Calculations on KYS2 (R-3m) with r²SCAN+rVV10 yield a distance between the nearest yttrium and sulfur atoms of 2.76 Å and a distance between the nearest potassium and sulfur atoms of 3.16 Å.
Calculations on Ga$_{2}$Al$_{2}$As$_{2}$O$_{9}$ (Pbam, orthorhombic) with r²SCAN yield a distance between the nearest gallium and oxygen atoms of 1.77 Å, a distance between the nearest arsenic and oxygen atoms of 1.82 Å and a distance between the nearest aluminum and oxygen atoms of 1.84 Å.
With r²SCAN+rVV10, we obtain for SrLaO (C2/m, monoclinic) a distance between the nearest lanthanum and oxygen atoms of 2.35 Å and a nearest-neighbour spacing d(Sr–Sr) of 4.16 Å.
Calculations on CuSbF$_{6}$ (Fm$\bar{3}$m, cubic) with r²SCAN yield a distance between the nearest antimony and fluorine atoms of 1.94 Å and a distance between the nearest copper and fluorine atoms of 2.09 Å.
Calculations on Sc$_{4}$HfN$_{4}$ (R$\bar{3}$m, rhombohedral) with r²SCAN yield a distance between the nearest scandium and nitrogen atoms of 2.18 Å and a distance between the nearest hafnium and nitrogen atoms of 2.24 Å.
With r²SCAN+U, we obtain for rhombohedral La2NiMnO6 (R-3) a distance between the nearest manganese and oxygen atoms of 1.90 Å, a distance between the nearest nickel and oxygen atoms of 2.03 Å and a distance between the nearest lanthanum and oxygen atoms of 2.43 Å.
With r²SCAN+U, we obtain for cubic perovskite SrFeO$_{3}$ (Pm$\bar{3}$m, cubic) a distance between the nearest iron and oxygen atoms of 1.92 Å and a distance between the nearest strontium and oxygen atoms of 2.72 Å.
Calculations on Ruddlesden–Popper Sr$_{3}$Ru$_{2}$O$_{7}$ (Ccce, orthorhombic) with r²SCAN yield a distance between the nearest ruthenium and oxygen atoms of 1.98 Å and a distance between the nearest strontium and oxygen atoms of 2.47 Å.
With r²SCAN+U+rVV10, we obtain for Cs2NaVCl6 (Fm-3m) a distance between the nearest vanadium and chlorine atoms of 2.40 Å, a distance between the nearest sodium and chlorine atoms of 2.73 Å and a distance between the nearest cesium and chlorine atoms of 3.63 Å.
Calculations on monoclinic KCrF$_{3}$ with r²SCAN+U yield a distance between the nearest chromium and fluorine atoms of 1.97 Å and a distance between the nearest potassium and fluorine atoms of 2.75 Å.
Calculations on V$_{3}$Ga$_{2}$C (P4$_{1}$32, cubic) with r²SCAN yield a distance between the nearest vanadium and carbon atoms of 2.06 Å and a nearest-neighbour spacing d(Ga–Ga) of 2.45 Å.
Calculations on BiIn$_{2}$GaS$_{6}$ (P2$_{1}$/m, monoclinic) with r²SCAN+rVV10 yield a distance between the nearest gallium and sulfur atoms of 2.24 Å, a distance between the nearest indium and sulfur atoms of 2.54 Å and a distance between the nearest bismuth and sulfur atoms of 2.66 Å.